Crystal; Space group; Case; Functional; Remark; Result
LiCrS2; P-3m1; -; DFT (PBEsol); not the ground state; net magnetic moment μ 0.8 μB/atom
TaWSe4; -; two-dimensional crystal, uniaxial strain εyy = +1%, y in-plane and ⊥ shortest lattice vector; DFT (PBE); -; in-plane transverse strain -0.214 %
Na5LiS6; Amm2; -2.25% biaxial strain in the (001) plane; r2SCAN meta-GGA; -; CBM effective mass 0.35 m_0
AuAg3; P-6m2, #187; -; DFT (PBEsol); -; heat of formation 0.0 eV per atom
CoPtTe2; P-3m1; -; PET-OMat-S (machine-learned potential); -; "elastic tensor component C44 16.89 GPa; Poisson's ratio (Voigt–Reuss–Hill average) 0.388; longitudinal wave speed cL in a polycrystal 3.600 km/s; transverse elastic wave velocity in the polycrystal 1.543 km/s; θD from elastic constants 191.5 K"
Cu2SSe; P-6m2, #187; -; AM05; -; heat of formation 0.0 eV per atom
AgNa7O4; R-3m, #166; -; DFT (PBEsol); doubtful; directional harmonic mean hole mass ⟨1/mh*⟩⁻¹ 3.937 m_0
Sr2HfSnO6; P4/mbm, #127; -; HSE06@PBE; -; calculated VBM–CBM gap 4.7 eV
WZ AlAs; -; -; DFT-LDA; -; "elastic tensor component C33 154.2 GPa; elastic tensor component C44 32.12 GPa"
Na2HCl; R-3m, #166; -; PBE+D2; -; volume 18 Å3/atom
Ta2Nb2CN3; P-6m2, #187; -; PW91; doubtful; electronic density of states near the Fermi level (within about 0.2 eV) 0.379 states/eV per atom
InGa2Al2N5; R3m; -1.5% uniaxial strain along [1-100]; DFT (PBEsol); -; CBM effective mass 0.19 m_0
AlGaO3; R3c, #161; +3.6% equibiaxial strain in (0001), other strain components zero; WC; -; CBM effective mass 0.30 m_0
ZrRu3C; Pm-3m, #221; pressure: 2 GPa; DFT (PBE); -; lowest ω_opt(Γ) (< 0 if imaginary) 156.1 cm^-1
L12 Ni3Ge; Pm-3m; -; DFT (PBE); -; ⟨vF⟩ 1.647 10⁵ m/s
Ti3NbCo8; P-4m2; -2% uniaxial strain along [110]; DFT (PBE); -; electronic density of states near the Fermi level (within about 0.4 eV) 1.403 states/eV per atom